First-principles data

PBEsol + harmonic transition-state theory on rescaled r2SCAN geometries and vibrations run on metallic silver (Fm-3m), migration of the F interstitial, at 1 bar F2, assuming a dilute solution and no compound formation (remark: not checked against measurements; beyond the dilute limit, so only a formal value) finished: log₁₀[Φ/(atoms m⁻¹ s⁻¹)] at 100 °C = 22.1, log₁₀[Φ/(atoms m⁻¹ s⁻¹)] at 400 °C = 20.4, log₁₀[Φ/(atoms m⁻¹ s⁻¹)] at 800 °C = 19.7
r2SCAN + harmonic transition-state theory run on molybdenum (Im-3m), migration of the S interstitial, at 1 bar S2, assuming a dilute solution and no compound formation (remark: not checked against measurements; the barrier differs much at the rougher settings that chose the path) finished: log₁₀[Φ/(atoms m⁻¹ s⁻¹)] at 100 °C = -32.7, log₁₀[Φ/(atoms m⁻¹ s⁻¹)] at 400 °C = -10.7, log₁₀[Φ/(atoms m⁻¹ s⁻¹)] at 800 °C = -0.5
r2SCAN + harmonic transition-state theory run on CuAl2 (I4/mcm), N migration by the interstitial mechanism, in the fastest direction, along [001], under 1 bar of N2, as if the solution stayed dilute and no compound formed (remark: not checked against measurements; beyond the dilute limit, so only a formal value) finished: log₁₀[Φ/(atoms m⁻¹ s⁻¹)] at 100 °C = 13.8, log₁₀[Φ/(atoms m⁻¹ s⁻¹)] at 400 °C = 15.7, log₁₀[Φ/(atoms m⁻¹ s⁻¹)] at 800 °C = 16.7
PBEsol + harmonic transition-state theory on rescaled r2SCAN geometries and vibrations run on scandium trialuminide (Pm-3m), migration of the N interstitial, NH3 and H2 partial pressures of 1 bar each, dilute-solution approximation, compound formation neglected (remark: not checked against measurements; beyond the dilute limit, so only a formal value) finished: log₁₀[Φ/(atoms m⁻¹ s⁻¹)] at 100 °C = 6.2, log₁₀[Φ/(atoms m⁻¹ s⁻¹)] at 400 °C = 14.0, log₁₀[Φ/(atoms m⁻¹ s⁻¹)] at 800 °C = 17.8
PBEsol + harmonic transition-state theory on rescaled r2SCAN geometries and vibrations run on aluminium (Fm-3m), migration of the H interstitial, 1 × 10⁵ Pa H2, excl. tunneling, ideal dilute solution assumed with no compound forming (remark: the same calculation in r2SCAN missed its lab check on activation energies) finished: log₁₀[Φ/(atoms m⁻¹ s⁻¹)] at 100 °C = 8.0, log₁₀[Φ/(atoms m⁻¹ s⁻¹)] at 400 °C = 13.1, log₁₀[Φ/(atoms m⁻¹ s⁻¹)] at 800 °C = 15.5
PBEsol + harmonic transition-state theory on rescaled r2SCAN geometries and vibrations run on ruthenium monoaluminide (Pm-3m), migration of the B interstitial, B2H6 and H2 partial pressures of 1 bar each, dilute-solution approximation, compound formation neglected (remark: not checked against measurements; beyond the dilute limit, so only a formal value) finished: log₁₀[Φ/(atoms m⁻¹ s⁻¹)] at 400 °C = 12.2, log₁₀[Φ/(atoms m⁻¹ s⁻¹)] at 800 °C = 18.4
PBEsol + harmonic transition-state theory on rescaled r2SCAN geometries and vibrations run on Au (Fm-3m), O migration by the interstitial mechanism, under 1 bar each of H2O and H2, as if the solution stayed dilute and no compound formed (remark: the same calculation in r2SCAN missed its lab check on diffusivities) finished: log₁₀[Φ/(atoms m⁻¹ s⁻¹)] at 100 °C = -37.9, log₁₀[Φ/(atoms m⁻¹ s⁻¹)] at 400 °C = -11.7, log₁₀[Φ/(atoms m⁻¹ s⁻¹)] at 800 °C = 0.6
r2SCAN + harmonic transition-state theory run on ZrN (Fm-3m), H migration by the interstitial mechanism, no tunneling, under 1 bar of H2, as if the solution stayed dilute and no compound formed (remark: not checked against measurements) finished: log₁₀[Φ/(atoms m⁻¹ s⁻¹)] at 100 °C = -18.2, log₁₀[Φ/(atoms m⁻¹ s⁻¹)] at 400 °C = -1.3, log₁₀[Φ/(atoms m⁻¹ s⁻¹)] at 800 °C = 6.5
PBEsol + harmonic transition-state theory on rescaled r2SCAN geometries and vibrations run on titanium trialuminide (I4/mmm), migration of the N interstitial, parallel to the (001) plane, where diffusion is fastest, p(N2) = 1 bar, dilute limit, compound formation neglected (remark: not checked against measurements; beyond the dilute limit, so only a formal value) finished: log₁₀[Φ/(atoms m⁻¹ s⁻¹)] at 100 °C = 12.2, log₁₀[Φ/(atoms m⁻¹ s⁻¹)] at 400 °C = 14.9, log₁₀[Φ/(atoms m⁻¹ s⁻¹)] at 800 °C = 16.2
r2SCAN + harmonic transition-state theory run on trinickel aluminide (Pm-3m), migration of the O interstitial, at 1 bar O2, assuming a dilute solution and no compound formation (remark: not checked against measurements; run without spin, though r2SCAN would give the crystal moments) finished: log₁₀[Φ/(atoms m⁻¹ s⁻¹)] at 800 °C = 15.6
PBEsol + harmonic transition-state theory on rescaled r2SCAN geometries and vibrations run on iridium (Fm-3m), migration of the O interstitial, H2O and H2 partial pressures of 1 bar each, dilute-solution approximation, compound formation neglected (remark: the same calculation in r2SCAN missed its lab check on diffusivities) finished: log₁₀[Φ/(atoms m⁻¹ s⁻¹)] at 100 °C = -76.9, log₁₀[Φ/(atoms m⁻¹ s⁻¹)] at 400 °C = -33.5, log₁₀[Φ/(atoms m⁻¹ s⁻¹)] at 800 °C = -13.2
PBEsol + harmonic transition-state theory on rescaled r2SCAN geometries and vibrations run on nickel monosilicide (Pnma), migration of the S interstitial, kick-out configuration with S in place of Ni at the energy minimum, transport along the fastest axis [010], H2S/H2 atmosphere with 1 bar of each gas, hypothetical dilute solution with no compound forming (remark: not checked against measurements; the small cell strains the saddle, raising its energy; the barrier within one plane is at rougher settings; one saddle of the network is mostly a move of host atoms, with an assumed prefactor; an unconverged hop may be higher; a lower path may have been missed) finished: log₁₀[Φ/(atoms m⁻¹ s⁻¹)] at 100 °C = -45.5, log₁₀[Φ/(atoms m⁻¹ s⁻¹)] at 400 °C = -16.7, log₁₀[Φ/(atoms m⁻¹ s⁻¹)] at 800 °C = -3.2
r2SCAN+rVV10 + harmonic transition-state theory on rescaled r2SCAN geometries and vibrations run on elemental rhodium (Fm-3m), migration of the F interstitial, at 1 bar F2, assuming a dilute solution and no compound formation (remark: not checked against measurements) finished: log₁₀[Φ/(atoms m⁻¹ s⁻¹)] at 100 °C = -29.4, log₁₀[Φ/(atoms m⁻¹ s⁻¹)] at 400 °C = -8.4, log₁₀[Φ/(atoms m⁻¹ s⁻¹)] at 800 °C = 1.4
RPBE + harmonic transition-state theory on rescaled r2SCAN geometries and vibrations run on IrAl (Pm-3m), migration of the O interstitial, at 1 bar O2, assuming a dilute solution and no compound formation (remark: not checked against measurements; the real crystal is probably full of vacancies, unlike this ideal one) finished: log₁₀[Φ/(atoms m⁻¹ s⁻¹)] at 100 °C = -1.1, log₁₀[Φ/(atoms m⁻¹ s⁻¹)] at 400 °C = 7.3, log₁₀[Φ/(atoms m⁻¹ s⁻¹)] at 800 °C = 11.2
RPBE + harmonic transition-state theory on rescaled r2SCAN geometries and vibrations run on trinickel silicide (Pm-3m), migration of the F interstitial, HF and H2 partial pressures of 1 bar each, dilute-solution approximation, compound formation neglected (remark: not checked against measurements) finished: log₁₀[Φ/(atoms m⁻¹ s⁻¹)] at 100 °C = -53.7, log₁₀[Φ/(atoms m⁻¹ s⁻¹)] at 400 °C = -21.6, log₁₀[Φ/(atoms m⁻¹ s⁻¹)] at 800 °C = -6.6
RPBE + harmonic transition-state theory run on Co (P63/mmc), H migration by the interstitial mechanism, ferromagnetic, no tunneling, in the fastest direction, nearly isotropic, under 1 bar of H2, as if the solution stayed dilute and no compound formed (remark: this method missed its lab check on activation energies) finished: log₁₀[Φ/(atoms m⁻¹ s⁻¹)] at 100 °C = 9.0, log₁₀[Φ/(atoms m⁻¹ s⁻¹)] at 400 °C = 13.7, log₁₀[Φ/(atoms m⁻¹ s⁻¹)] at 800 °C = 15.8
r2SCAN + harmonic transition-state theory run on Ti (P63/mmc), H migration by the interstitial mechanism, no tunneling, in the fastest direction, nearly isotropic, under 1 bar of H2, as if the solution stayed dilute and no compound formed (remark: this method missed its lab check on activation energies; beyond the dilute limit, so only a formal value) finished: log₁₀[Φ/(atoms m⁻¹ s⁻¹)] at 100 °C = 18.6, log₁₀[Φ/(atoms m⁻¹ s⁻¹)] at 400 °C = 18.9, log₁₀[Φ/(atoms m⁻¹ s⁻¹)] at 800 °C = 19.1
RPBE + harmonic transition-state theory on rescaled r2SCAN geometries and vibrations run on TiAl (P4/mmm), F migration by the interstitial mechanism, in the fastest direction, along [001], under 1 bar each of HF and H2, as if the solution stayed dilute and no compound formed (remark: not checked against measurements; run without spin, though r2SCAN would give the crystal moments) finished: log₁₀[Φ/(atoms m⁻¹ s⁻¹)] at 100 °C = -5.4, log₁₀[Φ/(atoms m⁻¹ s⁻¹)] at 400 °C = 5.1, log₁₀[Φ/(atoms m⁻¹ s⁻¹)] at 800 °C = 10.0
RPBE + harmonic transition-state theory on rescaled r2SCAN geometries and vibrations run on hafnium(III) nitride (Fm-3m), migration of the O interstitial, at 1 bar O2, assuming a dilute solution and no compound formation (remark: not checked against measurements) finished: log₁₀[Φ/(atoms m⁻¹ s⁻¹)] at 100 °C = -9.4, log₁₀[Φ/(atoms m⁻¹ s⁻¹)] at 400 °C = 2.8, log₁₀[Φ/(atoms m⁻¹ s⁻¹)] at 800 °C = 8.6
r2SCAN+rVV10 + harmonic transition-state theory on rescaled r2SCAN geometries and vibrations run on dipalladium silicide (P-62m), migration of the N interstitial, parallel to [001] (fastest direction), N2 pressure of 1 bar, dilute-solution approximation, ignoring compound precipitation (remark: not checked against measurements; one saddle of the network is mostly a move of host atoms, with an assumed prefactor) finished: log₁₀[Φ/(atoms m⁻¹ s⁻¹)] at 100 °C = -22.9, log₁₀[Φ/(atoms m⁻¹ s⁻¹)] at 400 °C = -4.8, log₁₀[Φ/(atoms m⁻¹ s⁻¹)] at 800 °C = 3.6
r2SCAN+rVV10 + harmonic transition-state theory on rescaled r2SCAN geometries and vibrations run on ruthenium monosilicide (Pm-3m), migration of the C interstitial, CH4 and H2 partial pressures of 1 bar each, dilute-solution approximation, compound formation neglected (remark: not checked against measurements) finished: log₁₀[Φ/(atoms m⁻¹ s⁻¹)] at 100 °C = -53.3, log₁₀[Φ/(atoms m⁻¹ s⁻¹)] at 400 °C = -17.1, log₁₀[Φ/(atoms m⁻¹ s⁻¹)] at 800 °C = 0.0
r2SCAN+rVV10 + harmonic transition-state theory on rescaled r2SCAN geometries and vibrations run on vanadium metal (Im-3m), migration of the C interstitial, CH4 and H2 partial pressures of 1 bar each, dilute-solution approximation, compound formation neglected (remark: the same calculation in r2SCAN missed its lab check on diffusivities; run without spin, though r2SCAN would give the crystal moments; beyond the dilute limit, so only a formal value) finished: log₁₀[Φ/(atoms m⁻¹ s⁻¹)] at 100 °C = 18.2, log₁₀[Φ/(atoms m⁻¹ s⁻¹)] at 400 °C = 22.5, log₁₀[Φ/(atoms m⁻¹ s⁻¹)] at 800 °C = 24.8
r2SCAN + harmonic transition-state theory run on columbium (Im-3m), migration of the C interstitial, CH4 and H2 partial pressures of 1 bar each, dilute-solution approximation, compound formation neglected (remark: this method missed its lab check on diffusivities; beyond the dilute limit, so only a formal value) finished: log₁₀[Φ/(atoms m⁻¹ s⁻¹)] at 100 °C = 11.3, log₁₀[Φ/(atoms m⁻¹ s⁻¹)] at 400 °C = 18.7, log₁₀[Φ/(atoms m⁻¹ s⁻¹)] at 800 °C = 22.3
r2SCAN+rVV10 + harmonic transition-state theory on rescaled r2SCAN geometries and vibrations run on tantalum(III) nitride (P-6m2), migration of the O interstitial, parallel to [001], where diffusion is fastest, H2O and H2 partial pressures of 1 bar each, dilute-solution approximation, ignoring compound formation (remark: not checked against measurements; a lower path may have been missed) finished: log₁₀[Φ/(atoms m⁻¹ s⁻¹)] at 100 °C = -68.1, log₁₀[Φ/(atoms m⁻¹ s⁻¹)] at 400 °C = -28.8, log₁₀[Φ/(atoms m⁻¹ s⁻¹)] at 800 °C = -10.4
RPBE + harmonic transition-state theory on rescaled r2SCAN geometries and vibrations run on copper (Fm-3m), migration of the S interstitial, at 1 bar S2, assuming a dilute solution and no compound formation (remark: not checked against measurements; the small cell strains the saddle, raising its energy) finished: log₁₀[Φ/(atoms m⁻¹ s⁻¹)] at 100 °C = -17.0, log₁₀[Φ/(atoms m⁻¹ s⁻¹)] at 400 °C = -1.4, log₁₀[Φ/(atoms m⁻¹ s⁻¹)] at 800 °C = 5.9
r2SCAN + harmonic transition-state theory run on platinum dialuminide (Fm-3m), migration of the Cl interstitial, HCl and H2 partial pressures of 1 bar each, dilute-solution approximation, compound formation neglected (remark: not checked against measurements; a lower, broken-up form of the interstitial isn't counted; an unconverged hop may be higher; the barrier differs much at the rougher settings that chose the path) finished: log₁₀[Φ/(atoms m⁻¹ s⁻¹)] at 100 °C = -31.2, log₁₀[Φ/(atoms m⁻¹ s⁻¹)] at 400 °C = -9.3, log₁₀[Φ/(atoms m⁻¹ s⁻¹)] at 800 °C = 0.9
PBEsol + harmonic transition-state theory on rescaled r2SCAN geometries and vibrations run on palladium (Fm-3m), migration of the S interstitial, at 1 bar S2, assuming a dilute solution and no compound formation (remark: not checked against measurements; run without spin, though r2SCAN would give the crystal moments) finished: log₁₀[Φ/(atoms m⁻¹ s⁻¹)] at 800 °C = 14.0
RPBE + harmonic transition-state theory on rescaled r2SCAN geometries and vibrations run on elemental tantalum (Im-3m), migration of the Cl interstitial, HCl and H2 partial pressures of 1 bar each, dilute-solution approximation, compound formation neglected (remark: not checked against measurements) finished: log₁₀[Φ/(atoms m⁻¹ s⁻¹)] at 100 °C = -37.1, log₁₀[Φ/(atoms m⁻¹ s⁻¹)] at 400 °C = -13.0, log₁₀[Φ/(atoms m⁻¹ s⁻¹)] at 800 °C = -1.8
r2SCAN + harmonic transition-state theory run on TiN (Fm-3m), B migration by the interstitial mechanism, under 1 bar each of B2H6 and H2, as if the solution stayed dilute and no compound formed (remark: not checked against measurements) finished: log₁₀[Φ/(atoms m⁻¹ s⁻¹)] at 100 °C = -57.7, log₁₀[Φ/(atoms m⁻¹ s⁻¹)] at 400 °C = -19.7, log₁₀[Φ/(atoms m⁻¹ s⁻¹)] at 800 °C = -1.9
r2SCAN + harmonic transition-state theory run on titanium monosilicide (Pnma), migration of the B interstitial, parallel to [010], where diffusion is fastest, B2H6 and H2 partial pressures of 1 bar each, dilute-solution approximation, ignoring compound formation (remark: not checked against measurements) finished: log₁₀[Φ/(atoms m⁻¹ s⁻¹)] at 100 °C = -14.4, log₁₀[Φ/(atoms m⁻¹ s⁻¹)] at 400 °C = 4.1
RPBE + harmonic transition-state theory on rescaled r2SCAN geometries and vibrations run on ruthenia (P42/mnm), migration of the H interstitial, tunneling neglected, along the fastest direction [001], p(H2) = 1 bar, assuming a dilute solution and no compound formation (remark: not checked against measurements; run without spin, though r2SCAN would give the crystal moments) finished: log₁₀[Φ/(atoms m⁻¹ s⁻¹)] at 100 °C = 8.2, log₁₀[Φ/(atoms m⁻¹ s⁻¹)] at 400 °C = 13.2, log₁₀[Φ/(atoms m⁻¹ s⁻¹)] at 800 °C = 15.6
PBEsol + harmonic transition-state theory on rescaled r2SCAN geometries and vibrations run on niobium trialuminide (I4/mmm), migration of the O interstitial, parallel to the (001) plane, where diffusion is fastest, p(O2) = 1 bar, dilute limit, compound formation neglected (remark: not checked against measurements; beyond the dilute limit, so only a formal value) finished: log₁₀[Φ/(atoms m⁻¹ s⁻¹)] at 100 °C = 31.2, log₁₀[Φ/(atoms m⁻¹ s⁻¹)] at 400 °C = 25.2, log₁₀[Φ/(atoms m⁻¹ s⁻¹)] at 800 °C = 22.5